DFT results

compound & space group & functional & result \\
\hline
orthorhombic RhZr$_3$C & Cmcm & DFT-r2SCAN & imaginary part of the interband dielectric function at 0.5 eV 70; imaginary part of the interband dielectric function at 0.75 eV 43; imaginary part of the interband dielectric function at 1 eV 37; imaginary part of the interband dielectric function at 1.25 eV 33; imaginary part of the interband dielectric function at 1.5 eV 27; imaginary part of the interband dielectric function at 2 eV 19 \\
triclinic C$_{26}$H$_{32}$Cl$_4$N$_4$O$_2$Pt & P$\bar{1}$ & r2SCAN + SOC & spin-orbit-induced spin splitting in the valence band 0.00 meV; linear spin-splitting coefficient for holes 0.00 eV Å; SOC-induced conduction-band spin splitting 0.00 meV; conduction band spin splitting parameter α$_c$ 0.00 eV Å \\